Simulation summary

Ca<sub>2</sub>As<sub>2</sub>O<sub>7</sub> in P-1, #2
functional: DFT-PBEsol
remark: without LO-TO splitting
highest zone-center phonon frequency: 866 cm-1